First-principles data

formula & system & method & remark & core-level N 1s binding-energy shift (relative to N bonded to 2 C and Ta in gaseous Ta(NMe2)5, the mean over its unlike such atoms) [eV] & initial-state part of the N 1s shift (relative to N bonded to 2 C and Ta in gaseous Ta(NMe2)5, the mean over its unlike such atoms) [eV] & final-state (screening) part of the N 1s shift (relative to N bonded to 2 C and Ta in gaseous Ta(NMe2)5, the mean over its unlike such atoms) [eV] \\
\hline
low-cristobalite SiO2 (101) facet terminated by single silanols at 4.9/nm² & N atom (in C6H19N3OTa; bonded to 2 C and Ta; N-C 1.46 Å, N-Ta 1.98 Å; one of 2 alike) of the adsorbed product of the step O-Ta(NMe2)4* + H2O → O-Ta(NMe2)3(OH)* + HNMe2 (earlier: Ta(NMe2)5 binds at O-H and loses NMe2 as HNMe2), areal coverage of 0.61 per square nanometer & r²SCAN ΔSCF on r²SCAN+rVV10 geometries & not checked against measurements; the product may have lower forms & 1.17 & 1.63 & -0.46 \\